DFT results

γ-MoC (P-6m2), nitrogen-on-carbon substitution, 1 out of 18 by r²SCAN+SOC => substitutional energy -1.33 eV
InBiO₃ (R3c), thallium-on-indium substitution, 1 out of 8 by r²SCAN+SOC (remark: doubtful: it includes the strain energy of another functional's geometry) => substitutional energy 2.84 eV
In₇Pd₃ (Im-3m), sodium-on-indium substitution (7-fold site), 1 out of 28 by SevenNet-0 (machine-learned potential) => substitutional energy 0.10 eV
Al₂Nb₃C (P4₁32), gallium-on-aluminum substitution, 1 out of 8 by BEEF-vdW => substitutional energy 0.12 eV
ThCr2Si2-type Ir₂GdSi₂, arsenic-on-silicon substitution, 1 out of 10 by HSE06 (remark: not the ground state) => substitutional energy 0.96 eV
NiYGe (Pnma), lanthanum-on-yttrium substitution, 1 out of 8 by r²SCAN+rVV10 => substitutional energy 0.65 eV
Ir2NiCu2Al5 (Amm2), Si substituting for Al (next to 6 Al, 6 Cu and 2 Ni), 1 in 20 by TM (remark: doubtful: it includes the strain energy of another functional's geometry) => substitutional energy 0.70 eV
MoTa₄Si₃C₈ (P3m1), boron-on-carbon substitution (site 4 of 8), 1 out of 24 by HSE06 (remark: doubtful: it includes the strain energy of another functional's geometry) => substitutional energy 0.17 eV